Calculated properties

Within r2SCAN, Ti2Pd2Au in Cmcm is found to have a r²SCAN fraction of the positive part of CTE(300 K) compensated by modes with γi < 0 of 0.00 % and a direction-averaged CLTE at 300 K (full QHA with r2SCAN) of 12.7 ppm/K.

Within r2SCAN, MgSb2O6 in P-31m is found to have an energy of the next band above the CBM at the same k-point, relative to the CBM of 3.39 eV, a minimum energy spacing between the highest and second-highest valence bands near the band edge of 0.00 eV, a hole effective mass in the lightest direction of 1.57 m₀, an effective hole mass mh* along the direction of largest mass of 13.4 m₀, a magnitude of the exchange splitting of the valence band edge of 0.00 eV and an energy separation between the highest and second-highest valence bands at the VBM k-point of 0.67 eV.

Within PBEsol, Sr₂Au₃As in Fmmm is found to have a compression modulus of 62 GPa.

Hf2Zn3 in I4/mmm was studied in r2SCAN, where its magnetization M equals 0.00 μB/atom.

Within r2SCAN's bands fitted to HSE06's (with spin-orbit coupling), In4AsP3 in Amm2 is found to have a HSE06+SOC band gap of the bands used of 1.06 eV.

Sr3SiO in Pnma was studied in r2SCAN+rVV10, without spin-orbit coupling, over all directions, where its effective mass of electrons equals 0.24 m₀.

Within r2SCAN+U, CaMn4O8 in P21/c is found to have a compression modulus of 123 GPa.

Nd4OS4Cl2 in Cmc21 was studied in r2SCAN+rVV10, where its ρ equals 5.26 g/cm³ and its decomposition energy (negative if stable) equals 23 meV atom⁻¹.